Calculated properties

monoclinic hafnium(IV) oxide (space group P21/c, No. 14), Nb_{Hf}–Al_{Hf}, charge +1, spin 1/2, about C1 symmetry, nucleus: Al with 6 O at 1.84 to 2.09 Å, part of the defect, 2.07 Å from the atom with the most spin | PBEsol on HSE06 geometries (remark: a lower, rearranged state exists) | integrated spin magnetization in the atom's Voronoi volume: -0.006 electrons
monoclinic ZrO2 (space group P21/c), La on Zr's site next to N on O's site, charge +3, spin 1/2, on the O site with 3 Zr at a mean 2.09 Å, about C1 symmetry, nucleus: Zr with 7 O at 2.02 to 2.30 Å and 1 N at 2.58 Å, 2.58 Å from the atom with the most spin | PBEsol on HSE06 geometries | integrated spin magnetization in the atom's Voronoi volume: 0.008 electrons
wurtzite zinc monoxide, Ir_{Zn}, charge +1, spin 1, about Cs symmetry, nucleus: Ir with 5 O at 2.01 to 2.14 Å, part of the defect and with the most spin | PBEsol on HSE06 geometries | integrated spin magnetization in the atom's Voronoi volume: 1.244 electrons
3C-carborundum, Mo_{Si}, 3C polytype, charge +1, spin 1/2, about D2d symmetry, nucleus: Si with 4 C at 1.88 to 1.89 Å, 4.36 Å from the atom with the most spin, mean of 4 alike | DD-PBE0 on HSE06 geometries | integrated spin magnetization in the atom's Voronoi volume: 0.000 electrons